Calculated properties

cleavage of hydrogen from surface-bound N(CH3)2, with CH3NCH2 and H both staying adsorbed, on Al3Ti(110) terminated by aluminum by optB88-vdW//rev-vdW-DF2 (remark: not checked against measurements) → reaction energy at infinite separation of the adsorbed species 0.82 eV